ωB97X-D3(BJ) gives gaseous Sc(allyl)3⁻ (doublet, anion of: tris(allyl)scandium) a minimum Sc–C distance between central atom and ligand of 2.346 Å, a longest Sc–C distance from the central atom to a ligand of 2.492 Å, a smallest allyl-Sc-allyl angle of 108 degrees and a largest allyl-Sc-allyl angle of 126 degrees.